Simulation summary

W2Si3C5 (I-4m2), -2% biaxial strain in the (001) plane by r2SCAN -> lattice strain perpendicular to the (001) planes 1.805 %
lanthanum yttrium aluminum oxide LaYAl2O6 (I-42m), (001) biaxial strain, ε = -0.5% by r2SCAN -> lattice strain perpendicular to the (001) planes 0.372 %
Na2Ti2Sb2O (I4/mmm), (001) biaxial strain, ε = +2.4% by PBE -> lattice strain perpendicular to the (001) planes -2.299 %
Fe2Co3Cu3 intermetallic (P4mm), (001) biaxial strain, ε = +3.6% by PBE -> lattice strain perpendicular to the (001) planes -5.444 %
PtCuSn2 (Pnnm), -3% biaxial strain in the (001) plane by PBE (remark: doubtful) -> lattice strain perpendicular to the (001) planes 3.430 %
TiWAl6 intermetallic (P4/mmm), (001) biaxial strain, ε = -2.4% by PBE -> lattice strain perpendicular to the (001) planes 0.983 %
ordered Cd0.5Hg0.5Se (P-4m2), (001) biaxial strain, ε = +0.5% by PBE -> lattice strain perpendicular to the (001) planes -0.743 %
ordered Sn0.25Si0.25Ge0.5 (P-4m2), (001) biaxial strain, ε = +1% by PBE -> lattice strain perpendicular to the (001) planes -0.798 %